{"compound": "hexagonal ordered SnSe1.5Te0.5", "space_group": "P-6m2", "method": "r2SCAN meta-GGA", "DOS near EF (about ±0.4 eV) [states/eV per atom]": 0.422}
{"compound": "monoclinic Ti2HfMoC4", "space_group": "C2/m", "system": "-0.75% isotropic strain within the (001) plane", "method": "r2SCAN meta-GGA", "average volume per atom [Å^3/atom]": 11}